[hybrid DFT (HSE06)] rhombohedral AlLaO3, Ca-vacancy pair (CaLa–VO) (remark: a level of Ca_La–v_O may be missing; shallow levels aren't counted): highest stable charge = 2 e, lowest stable charge = -1 e
[r2SCAN+rVV10 with HSE06 band edges] R-3m Bi2Te3(0001) on P-3m1 La2O3(0001): valence offset (film less substrate) = 1.05 eV, conduction offset (film less substrate) = -4.14 eV